V3WIr4 (space group Imm2) was studied in DFT (PBEsol), where its density of states within about 0.4 eV of the Fermi level equals 0.696 states/eV per atom and its energy of mixing from VIr and WIr in the Cmmm structure equals 14.34 meV/atom. Within PET-OMat-S (machine-learned potential), Pd3Ni4 (space group R3m) (remark: without LO-TO splitting) is found to have a highest zone-center phonon frequency of 276 cm-1. A lithium-on-palladium substitution (Li_Pd) (next to 4 La and 8 Pd) in BiPd₆La (space group No. 123) (1 in every 24 substituted) was studied in r2SCAN meta-GGA, where its density of states within about 0.4 eV of the Fermi level equals 0.353 states/eV per atom. Within optB88-vdW, ZnMg₅Cd₂Te₈ (space group No. 38) (remark: doubtful: it includes the strain energy of another functional's geometry) is found to have a formation energy of -0.73 eV/atom. A nitrogen-on-selenium substitution (N_Se) (next to 2 Pd and 1 Sn) in SnPdSe₄ (space group No. 12) (1 in every 24 substituted) was studied in r2SCAN+D3(BJ), where its net spin moment of the cell equals 1 μB and its largest spin moment on one atom equals 0.745 μB. The (100) surface of SrYGa4 (space group I-4m2) (6.3 Å film) was studied in HSE06 hybrid DFT, where its calculated band gap equals 0.00 eV. AlTiZrSc (space group No. 129) was studied in HSE06 hybrid DFT, where its calculated band gap equals 0.00 eV. Within r2SCAN meta-GGA, the neutral indium vacancy (V_In) (site 3 of 3) in GaIn₆P₇ (space group No. 1) (cell size N_atoms = 28) is found to have a mean outward shift of the defect site's first shell of neighbours of -0.201 Å and a largest shift of a host atom of 0.247 Å.